Simulation summary

amorphous HfO$_2$ with 6.7 OH/nm², reaction MoO2Cl2 → MoO2Cl* + Cl* at a full inhibitor layer of acetylacetone (enol) (bound by Hacac + OH* → C5H7O2* + H2O; 3.3 per nm²), lateral cell area: 1.19 nm² by rev-vdW-DF2//r²SCAN+rVV10 (remark: not checked against measurements; from a constrained structure, not a true saddle; one patch of a glass that a learned potential made; the top may be a constrained point on the way into the layer) → transition-state energy (relative to the separated reactants) 0.48 eV, shift of the transition-state energy by the inhibitor (inhibited less uninhibited surface, each at its best site) 1.83 eV
silicon-rich hydrogenated amorphous silicon nitride (SiN:H) with 13% H (modelled as Si52N56H16), reaction Si-N + H2 → Si-H + H-N of one molecule with one Si-N bond, at one 1.79 Å bond picked as typical, with the attacked Si bonded to 1 H, 2 N and 1 Si, and the leaving N to 3 Si at angles of 108° and 115° to the bond by PBE0-D3(BJ) on r²SCAN+rVV10 geometries (remark: barely checked against measurements; the glass is a bond-switching model; other bonds change too; probably about 0.2 eV too low, to judge by coupled cluster on molecules) → transition-state energy (relative to the free gas and the empty glass) 2.39 eV, activation barrier (from the molecule's lowest state beside the bond) 1.94 eV
amorphous SiO$_2$ with 4.1 OH/nm², reaction O-[C3H9Si]* + Ru(dmpd)2 → O-Ru(dmpd)* + [C3H9Si]dmpd (Ru(dmpd)2 = bis(2,4-dimethylpentadienyl)ruthenium) at a full inhibitor layer of (dimethylamino)trimethylsilane (bound by SiMe3(NMe2) + H* → SiC3H9* + C2H7N; 2.8 per nm²), lateral cell area: 1.45 nm² by optB88-vdW//r²SCAN+rVV10 (remark: not checked against measurements; from a constrained structure, not a true saddle; one patch of a glass that a learned potential made; the slab has a lower form) → transition-state energy (relative to the separated reactants) 3.80 eV, activation barrier (from the adsorbed state) 4.64 eV
hydrogenated amorphous silicon carbonitride (SiCN:H) with 39% H (modelled as Si36N22C28H54), reaction Si-CH3 + H2O → Si-OH + CH4 of one molecule with one Si-CH3 bond, at one 1.87 Å bond picked for a low transition state, with the attacked Si bonded to 2 N and 2 C, and the leaving C to 3 H and 1 Si at angles of 109°, 110° and 114° to the bond by r²SCAN+rVV10 (remark: barely checked against measurements; the glass is a bond-switching model; probably about 0.2 eV too low, to judge by coupled cluster on molecules) → transition-state energy (relative to the free gas and the empty glass) 1.33 eV, activation barrier (from the molecule's lowest state beside the bond) 1.91 eV
bare W(110), reaction Mo(C6H6)2 → C12H11Mo* + H* (by C-H scission) at a full inhibitor layer of acetylacetone (enol) (bound by Hacac → C5H7O2* + ½ H2; 2.7 per nm²), 1.48 nm² cell by r²SCAN+rVV10 (remark: not checked against measurements; a structure isn't fully relaxed; the top may be a constrained point on the way into the layer) → transition-state energy (relative to the separated reactants) 2.71 eV, shift of the transition-state energy by the inhibitor (inhibited less uninhibited surface, each at its best site) 6.55 eV
amorphous Al2O3 with 7.2 OH per nm², reaction O-H* + Ru(EtCp)2 → O-Ru(EtCp)* + EtCpH (Ru(EtCp)2 = bis(ethylcyclopentadienyl)ruthenium) at a full inhibitor layer of acetic acid (bound by AcOH + OH* → C2H3O2* + H2O; 5.4 per nm²), 1.11 nm² cell by ωB97M-V//r²SCAN+rVV10 (remark: not checked against measurements; from a constrained structure, not a true saddle; one patch of a glass that a learned potential made; the reference layer relaxed to a lower form; the slab has a lower form) → transition-state energy (relative to the separated reactants) 5.70 eV, shift of the transition-state energy by the inhibitor (inhibited less uninhibited surface, each at its best site) 4.68 eV
amorphous Si3N4 with 4.3 NH2 and 4.3 NH per nm², reaction [C2F3O2]* + HfCp(NMe2)3 → NMe2* + [C2F3O2]Hf(C5H5)(NMe2)2 (HfCp(NMe2)3 = (cyclopentadienyl)tris(dimethylamido)hafnium) at a full inhibitor layer of CF3COOH (bound by CF3COOH + NH2* → C2O2F3* + NH3; 3.4 per nm²), 1.16 nm² cell by r²SCAN+rVV10 (remark: not checked against measurements; a higher saddle may lie on the way; its edge-sharing tetrahedra may be unusually reactive; one patch of a glass that a learned potential made; the slab has a lower form) → transition-state energy (relative to the separated reactants) 2.11 eV, activation barrier (from the adsorbed state) 2.96 eV
glassy SiO_x at x = 1.5 (Si$_{44}$O$_{66}$ structural model), reaction Si-Si + H2O → Si-OH + H-Si of one molecule with one Si-Si bond, site-averaged over 2 representative bonds by r²SCAN+rVV10 (remark: barely checked against measurements; the glass is a bond-switching model; probably about 0.2 eV too low, to judge by coupled cluster on molecules; many such bonds gave no path) → transition-state energy (relative to the free gas and the empty glass) 1.88 eV, activation barrier (from the molecule's lowest state beside the bond) 2.44 eV
borophosphosilicate glass with three B and two P to 14 Si (modelled as Si28B6P4O75), reaction P=O + H2O → P(OH)-OH of one molecule with one P=O bond, at one 1.45 Å bond picked as typical, with the attacked P bonded to O at 1.45, O at 1.57, O at 1.57 and O at 1.58 Å, and the double bond's O to P at 1.45 Å, the 2nd of 2 such by r²SCAN+rVV10 (remark: barely checked against measurements; the glass is a bond-switching model; probably about 0.2 eV too low, to judge by coupled cluster on molecules) → transition-state energy (relative to the free gas and the empty glass) 0.88 eV, activation barrier (from the molecule's lowest state beside the bond) 1.69 eV
hydroxylated m-ZrO$_2$($\bar{1}$11), bridging OH coverage 4.5 nm⁻², reaction EtOH → OEt* + H* (by O-H scission; EtOH = ethanol), lateral cell area: 1.33 nm² by optB88-vdW//r²SCAN+rVV10 (remark: r2SCAN+rVV10 missed its lab check on barriers; a lower path may exist) → transition-state energy (relative to the separated reactants) -0.82 eV
bare Cu(111), reaction Ru(tmm)(CO)3 → Ru(tmm)(CO)2* + CO* (Ru(tmm)(CO)3 = tricarbonyl(trimethylenemethane)ruthenium) at a full inhibitor layer of ethanethiol (bound by EtSH → C2H5S* + ½ H2; 6.1 per nm²), less one molecule per cell,, 1.48 nm² cell by optB88-vdW//r²SCAN+rVV10 (remark: not checked against measurements; a surface atom is drawn up, over an unknown barrier; from a constrained structure, not a true saddle) → transition-state energy (relative to the separated reactants) 0.67 eV, activation barrier (from the adsorbed state) 1.37 eV, shift of the transition-state energy by the inhibitor (inhibited less uninhibited surface, each at its best site) 0.71 eV
wurtzite CoO(0001) with 5.7 bridging OH per nm² (a model of cobalt's native oxide), reaction Hf(NEtMe)4 → Hf(NEtMe)3* + NEtMe* (with further changes of bonds; Hf(NEtMe)4 = tetrakis(ethylmethylamido)hafnium), 1.40 nm² cell by r²SCAN+rVV10 (remark: this method missed its lab check on barriers; a higher saddle may lie on the way) → transition-state energy (relative to the separated reactants) -1.55 eV